Calculated properties

TiAlN2 (space group I41/amd), He trapped at a vacancy of N, He next to 2 Ti and 1 Al and 3 N by r²SCAN -> shortest He-Ti interatomic distance 1.78 Å, shortest He-Al interatomic distance 2.05 Å, shortest He-N interatomic distance 2.17 Å, distance from He to the nearest ideal N lattice site (vacant) 1.09 Å